DFT results

Ni in an interstitial position (Ni<sub>i</sub>) in C-type dysprosium oxide was studied in r²SCAN, where its Bader charge on Ni for defect charge state q = +4 equals 1.36 e, its Bader charge on Ni for defect charge state q = +3 equals 1.21 e, its Bader charge on Ni for defect charge state q = +2 equals 1.06 e, its Bader charge on Ni for defect charge state q = +1 equals 0.57 e and its Bader charge on Ni for defect charge state q = 0 equals 0.07 e.